Simulation summary

- Ta7Nb7V7C12P2 [P1, #1], pair in the close arrangement: HSE06 near-Fermi-level density of states (DOS, window half-width ≈ 0.4 eV) 0.330 states/eV per atom
- 2H-NbSe2 [P63/mmc, #194], Hf on the Nb site, substituted fraction x = 1/8: N12 (remark: doubtful: the cells may differ in a second way, such as a distortion that only some of them made, so their differences needn't come from the stated change) near-Fermi-level density of states (DOS, window half-width ≈ 0.4 eV) 0.669 states/eV per atom
- Zr4PN2 [Cmcm, #63], neutral B in an interstitial position, simulation box of 28 atoms: PBEsol near-Fermi-level density of states (DOS, window half-width ≈ 0.4 eV) 0.429 states/eV per atom
- inverse Heusler Mn2CoSb, neutral Co antisite on the Mn site (next to 4 Mn and 4 Sb), simulation box of 32 atoms: BEEF-vdW (remark: doubtful) near-Fermi-level density of states (DOS, window half-width ≈ 0.4 eV) 0.777 states/eV per atom, spin polarization near the Fermi level 58.25 %, total spin magnetic moment of the cell 34 μB, largest atomic spin magnetic moment 3.228 μB
- CaAgZn4 [F-43m, #216], neutral vacancy on the Zn sublattice, simulation box of 24 atoms: r²SCAN (remark: doubtful) near-Fermi-level density of states (DOS, window half-width ≈ 0.4 eV) 0.333 states/eV per atom
- A15 Nb3Ir, Co on the Ir site, substituted fraction x = 1/8: HSE06 near-Fermi-level density of states (DOS, window half-width ≈ 0.4 eV) 0.516 states/eV per atom
- Co2Al5 [P63/mmc]: SOGGA near-Fermi-level density of states (DOS, window half-width ≈ 0.4 eV) 0.290 states/eV per atom
- Sr2Au5Al5 [Pmmm], Hg substituting for Al (next to 3 Al and 5 Au), 1 in 10: PBEsol near-Fermi-level density of states (DOS, window half-width ≈ 0.4 eV) 0.384 states/eV per atom
- Ba4Ir2O9 [P-3m1, #164], Se on the O site (6-fold site), substituted fraction x = 1/18: HSE06 near-Fermi-level density of states (DOS, window half-width ≈ 0.4 eV) 0.024 states/eV per atom, spin polarization near the Fermi level -43.12 %, total spin magnetic moment of the cell 6 μB, largest atomic spin magnetic moment 0.975 μB
- MnFe [R-3m, #166]: LDA near-Fermi-level density of states (DOS, window half-width ≈ 0.4 eV) 1.406 states/eV per atom, spin polarization near the Fermi level 47.73 %, largest atomic spin magnetic moment 1.575 μB, MAE (positive for easy axis) 0.000 meV per atom, K_MCA (> 0 for an easy axis) 0.004 MJ/m³, orbital moment m_orb of the most strongly magnetic element 0.041 μB
- La3Pd2Pt2Ga4 [Immm, #71]: PBEsol near-Fermi-level density of states (DOS, window half-width ≈ 0.4 eV) 0.706 states/eV per atom, polycrystalline shear modulus in the Voigt-Reuss-Hill approximation 25.97 GPa, isotropic Young's modulus in the Voigt–Reuss–Hill (VRH) scheme 71.69 GPa, maximum phonon frequency at Γ (simulation cell) 219.6 cm^-1, ΔH_mix relative to La3Pd4Ga4 (Immm) and La3Pt4Ga4 (Immm) -25.12 meV per atom, Hill-averaged Poisson ratio 0.381
- Pd5HgAs [P4/mmm, #123], neutral B in an interstitial position, simulation box of 28 atoms: r²SCAN near-Fermi-level density of states (DOS, window half-width ≈ 0.4 eV) 0.264 states/eV per atom
- La4Cu3S4O4 [Fmm2], neutral La interstitial, 30-atom cell: HISS near-Fermi-level density of states (DOS, window half-width ≈ 0.4 eV) 0.092 states/eV per atom
- Ta2MoSi2C5 [P3m1, #156], B on the Si site (site 1 of 2), substituted fraction x = 1/8: r²SCAN near-Fermi-level density of states (DOS, window half-width ≈ 0.4 eV) 0.408 states/eV per atom
- delta-Al3Ni2, Mg on the Ni site, substituted fraction x = 1/12: HSE12s near-Fermi-level density of states (DOS, window half-width ≈ 0.4 eV) 0.210 states/eV per atom
- V5Mo4 [I4/mmm, #139]: HSE06 near-Fermi-level density of states (DOS, window half-width ≈ 0.4 eV) 0.818 states/eV per atom